With SCAN, we obtain for SSe$_7$Sn$_3$Ta (P3m1) (biaxial ε$_∥$ = -1%, (0001) plane) an electronic DOS in a window of about ±0.4 eV centered on the Fermi energy of 0.196 states/eV per atom.
Calculations on Cu4Al (P213) (+2% biaxial strain in the (110) plane, other dimensions held) with r2SCAN (remark: doubtful) yield an electronic DOS in a window of about ±0.4 eV centered on the Fermi energy of 0.291 states/eV per atom.